Simulation summary

Formula & Space group & System & Method & Remark & Conduction band minimum below the vacuum level [eV] \\
\hline
BiSbSe3 (102) & Pnma, orthorhombic & Se termination above Bi, from the bulk band edges & hybrid DFT (HSE06) & - & 4.1 \\
Ni2PtS6 (20-1) & C2/m, monoclinic & 3 S termination above Ni2Pt, from the bulk band edges & r2SCAN+rVV10 & - & 5.6 \\
Ga3Cl7 (trigallium heptachloride) & Pna21, orthorhombic & (100)-oriented surface, a half layer of Cl termination above Cl, from the bulk band edges & hybrid DFT (HSE06) & - & 2.7 \\
Mg2ZnAs2 & P3m1 & (10-10) surface, ending in half a plane of Mg over MgAs, from the bulk band edges & DFT (r2SCAN) & - & 2.5 \\
half-Heusler TiIrSb (100) & - & Ir termination above TiSb, from the bulk band edges & hybrid DFT (HSE06) & - & 3.4 \\
RbH2I3O9 (001) & P1, triclinic & I (out of HI) termination above O (out of IO2) and O, from the bulk band edges & DFT (r2SCAN) & - & 1.9 \\
(H3O)2ZrF6 (001) & C2/c, monoclinic & H termination above F (out of HF), a half layer of O, H (out of HF) and H, from the bulk band edges & hybrid DFT (HSE06) & - & 2.1 \\
AgInTeS (101) & I212121, orthorhombic & Ag termination above S, from the bulk band edges & r2SCAN+rVV10 & - & 4.9 \\
MoSeS (molybdenum sulfide selenide) & P-3m1, trigonal & (0001)-oriented surface, Se termination above Mo, from the bulk band edges & r2SCAN+rVV10 & - & 4.0 \\
Sr2IrO5 (100) & Pnma, orthorhombic & SrO2 (out of SrIrO2) termination above O, Ir (out of SrIrO2) and O, from the bulk band edges & DFT (r2SCAN) & - & 4.3 \\
Y2NiAlO6 (001) & P21/c, monoclinic & a half layer of O termination above NiAl, from the bulk band edges & r2SCAN+U & - & 5.3 \\
SrSc2Se4 (100) & Pnma, orthorhombic & Sr termination above Se, from the bulk band edges & hybrid DFT (HSE06) & - & 3.0 \\
NaUO3 & Pnma & (001) surface, ending in 2 O over O, from the bulk band edges & r2SCAN+U & - & 2.5 \\
Ho3CuSiS7 (11-20) & P63, hexagonal & Ho termination above HoS, from the bulk band edges & DFT (r2SCAN) & 4f levels left out & 2.5 \\
double perovskite NaCa2IO6 (001) & - & Ca termination above O, from the bulk band edges & hybrid DFT (HSE06) & - & 0.7 \\
spinel ZnGa2O4 & Fd-3m & (100) surface, ending in half a plane of Zn over 2 O, from the bulk band edges & hybrid DFT (HSE06) & - & 3.1 \\